Simulation summary

Formula  Symmetry  System  observed  Method  Remark  Result
monoclinic Cs2Cu2Cd2Se3S  Cm  under uniaxial strain of +0.75% in the [100] direction  -  HSE06 hybrid DFT  -  lattice parameter a 14.77 Å; b lattice parameter 6.764 Å; c-axis lattice parameter 6.074 Å; crystal density 4.853 g/cc; mean nearest-neighbour distance 2.588 Å; shortest Cd–X distance (X in the first shell) 2.590 Å
Zn2Al3GaTe8  C2  -  -  LAK  doubtful: it includes the strain energy of another functional's geometry  enthalpy of formation -0.5 eV/atom
CaLaSe2  P4/mmm  -  -  r2SCAN+SOC  -  density of states N(E) averaged over approximately E_F ± 0.2 eV 0.348 states/eV per atom; mean Fermi velocity ⟨v_F⟩ 6.993 10⁵ m/s
monoclinic Sr2AlNbO6  C2/m  -  -  DFT (PBEsol)  -  enthalpy of formation -3.1 eV/atom
WCrFe  Imma  -  -  r2SCAN meta-GGA  -  lattice parameter a 4.613 Å; b lattice parameter 4.846 Å; c-axis lattice parameter 6.593 Å; crystal density 13.14 g/cc; mean nearest-neighbour distance 2.455 Å
triclinic C8H16N2O8S2  P-1  1.5 GPa  -  HSE06+D3  -  calculated bandgap energy 4.6 eV
Mn3Ir  Pm-3m  -  -  DFT (PBEsol)  -  magnetic moment 0.2 μB per atom
monoclinic YBiO2Te  P21/m  -  -  LDA (VWN)  -  hole eff. mass (directional harmonic avg.) 0.378 m0
rock-salt ZnTe  Fm-3m  -  ZnTe (F-43m): formation enthalpy -28.5 kcal/mol (298 K)  AM05  -  enthalpy of formation -0.1 eV/atom
monoclinic Ga2S3  Cc  +1.2% equibiaxial strain in (001)  -  PET-OMat-S (machine-learned potential)  -  strain-induced change in total energy 1.085 meV/atom; avg. in-plane stress (+ = tension) 0.634 GPa
CaNbVO6  Cm  +3% shear strain between [010] and [100]  -  DFT (PBEsol)  -  median of the optical transition energies 6.107 eV; strain-induced change in total energy 1.764 meV/atom; σ_shear 1.500 GPa
orthorhombic Pt2Pd3Ni3  Pmmm  -  -  EAM (force field)  -  G_Hill 57.17 GPa; E_VRH 157.1 GPa; ν_VRH 0.374; longitudinal wave velocity of the polycrystalline aggregate 4.534 km/s; polycrystalline transverse sound velocity 2.033 km/s; θ_D from elastic constants 288.2 K
cubic Mn4Co8SnPb3  Pm-3m  under uniaxial strain of +0.8% in the [001] direction  -  PBEsol+DMFT  -  largest long-lived d-shell local moment in the paramagnetic state 3.623 μ_B; highest instantaneous on-site magnetic moment of the d electrons 3.755 μ_B
orthorhombic Hf3Pb3C4Ge2  Pmm2  -  -  HSE06 hybrid DFT  -  density of states N(E) averaged over approximately E_F ± 0.4 eV 0.285 states/eV per atom
orthorhombic HgMg2Te3  Imm2  -  -  PET-OMAD-S (machine-learned potential)  -  B_0 38 GPa
orthorhombic Hf3Pt5  Pbam  -  -  BLYP  -  mean atomic volume 19 A^3/atom